crystal	symmetry	system	functional	result
Cs$_2$Sn$_2$O$_3$	I2$_1$3	-	DFT (r2SCAN)	magnetic moment per atom 0.00 Bohr magnetons per atom
Ca$_2$TiO$_4$	I4/mmm	-	DFT (r2SCAN)	ΔE$_f$ -3.36 eV/atom
WPt$_2$ (1 1 0)	Immm	-	DFT (r2SCAN)	DFT-r2SCAN CO adsorption energy -1.713 eV
Li2ZnF4	P4122	-	PBE0	calculated bandgap 8.45 eV
1T-PtS$_2$	-	scheme: MBD-FI, parts: layers	HSE06+MBD-FI (on r2SCAN+rVV10's structures)	HSE06 exfoliation energy per unit area with many-body dispersion (MBD-FI) 14.3 meV/Å²
Zn8Ta15WN32	Cm	-	DFT (r2SCAN)	shear elastic modulus 88 GPa; E-modulus 229 GPa
BaMg5Cu2	Immm	-	DFT (r2SCAN)	magnetic moment per atom 0.00 Bohr magnetons per atom
Ti$_3$Sn$_2$O$_{10}$	P4$_2$/mnm	-	hybrid DFT (HSE06)	calculated bandgap 3.48 eV